Simulation summary

According to r2SCAN, Mn₂WAl intermetallic [Fm3̄m] has a compression modulus of 150 GPa.
At the PBEsol level, ScZr₃C₃Br₂ [P2/m] shows a compression modulus of 47 GPa.
According to r2SCAN, TiIr₄Zn₃ intermetallic [Im3̄m] has a compression modulus of 240 GPa.
At the r2SCAN level, ScTiCN [R3m] shows a compression modulus of 229 GPa.